First-principles data

InScSe3 in R-3c / SevenNet-l3i5 (machine-learned potential) / C44 16.44 GPa
La3Ru8B6 in Fmmm / DFT-PBE / density of states N(E) averaged over approximately EF ± 0.4 eV 0.704 states/eV per atom